First-principles data

Calculations on the reaction O-H* + Ru(dmbd)(CO)3 → O-Ru(CO)3(dmbd·H)* (Ru(dmbd)(CO)3 = tricarbonyl(2,3-dimethylbutadiene)ruthenium) at a full inhibitor layer of butylphosphonic acid (bound by BuPO3H2 + OH* → PC4H10O3* + H2O; 3.4 per nm²) on amorphous SiO<sub>2</sub> surface bearing 4.1 OH groups per nm² (supercell area of 1.45 nm²) with r2SCAN+rVV10 (remark: not checked against measurements; from a constrained structure, not a true saddle; one patch of a glass that a learned potential made; the slab has a lower form) yield a TS energy relative to separated reactants of 4.60 eV and an activation energy E<sub>a</sub> referenced to the adsorbed state of 5.33 eV.